PBEsol predicts that Al<sub>2</sub>B<sub>4</sub>As<sub>3</sub>Sb<sub>3</sub> (P3m1, No. 156) (fixed Ga<sub>2</sub>B<sub>4</sub>As<sub>3</sub>Sb<sub>3</sub> cell) has a lowest optical phonon frequency at Γ (imaginary shown as negative) of 47.86 cm-1.
HSE06 predicts that Pd<sub>2</sub>CaSrO<sub>6</sub> (Amm2, No. 38) has an enthalpy of formation of -1.4 eV atom⁻¹.
vdW-DF3-opt2 predicts that K4H4TeS3 (P1) (remark: doubtful: it includes the strain energy of another functional's geometry) has an enthalpy of formation of -0.7 eV atom⁻¹.
HISS gives dizirconium silicide (I4/mcm, No. 140) a lowest optical phonon frequency at Γ (imaginary shown as negative) of 154.7 cm-1.
PBEsol gives LaNiCuGa (R3m) a resistivity ρ at 300 K of 29 uOhm cm.
SG4 gives CdZnCa<sub>2</sub>Si<sub>2</sub> (C2/m, No. 12) a D(E) averaged from about 0.4 eV below to about 0.4 eV above E<sub>F</sub> of 0.228 states/eV per atom.
PET-MAD-S 1.6 (machine-learned potential) predicts that Pd7Au (Fm-3m) has a lowest optical phonon frequency at Γ (imaginary shown as negative) of 88.50 cm-1.
PBEsol predicts that ordered Mg<sub>0.25</sub>Cd<sub>0.75</sub>S (R3m, No. 160) (under biaxial strain of -3% in the (10-10) plane) has a lowest optical phonon frequency at Γ (imaginary shown as negative) of 29.71 cm-1.